1. the gas-phase protolysis WCl5 + CH3CH(CH3)OH → W(CH3CH(CH3)O)Cl4 + HCl: ωB97M-V//ωB97X-D3(BJ) (remark: this method missed its lab check on activation energies; strong spin-orbit coupling is left out) enthalpy of activation at 298 K (doublet pathway, from separated reactants) -22.4 kJ mol⁻¹